DFT results

| Compound | Symmetry | System | Theory | Ionization potential [eV] |
|---|---|---|---|---|
| Sc2V3O8 | C2/m | (31-1) surface | r²SCAN | 4.41 |
| BaCaTi2O6 | P4/mmm | (110) surface | r²SCAN | 6.00 |
| (001) KLaNaO5Ta surface | P4/nmm | - | r²SCAN | 4.62 |
| (100) GeK2Se4 surface | P21/c | - | r2SCAN+rVV10 | 5.07 |
| (0001) BaGeO6Te surface | P-6c2 | - | r2SCAN+rVV10 | 4.19 |
| Ca2(O2)Cl2 | C2/m | (001) surface | r²SCAN | 7.67 |
| (001) AsO4Tl surface | I41/a | - | r2SCAN+rVV10 | 8.26 |
| (010) Ag2BaSiTe4 surface | I222 | - | r2SCAN+rVV10 | 4.91 |
| (001) AgAs2Ga3Te2 surface | P-4m2 | - | r2SCAN+rVV10 | 4.49 |
| (10-14) dolomite-type C2MgO6Sr surface | - | - | r²SCAN | 6.32 |
| (001) Ge2Te3 surface | C2/m | - | r²SCAN | 5.54 |
| Y4Ga2O9 | P21/c | (20-1) surface | r2SCAN+rVV10 | 5.54 |
| (100) AlInS4Zn surface | I-4 | - | r²SCAN | 6.57 |
| Na3AlF6 | P21/c | (100) surface | r2SCAN+rVV10 | 7.25 |
| (10-10) layered hexagonal MgMoN2 surface | - | - | r²SCAN | 3.37 |
| (111) AgCaO4P surface | Cmcm | - | r²SCAN | 5.13 |